Calculated properties

orthorhombic MgCdHf2O6 in Amm2 was studied in r²SCAN (remark: doubtful: the cell and its end members may not have kept one structure), where its CdHfO3–MgHfO3 mixing energy (Cmcm endmembers as reference) equals 7.853 meV atom⁻¹.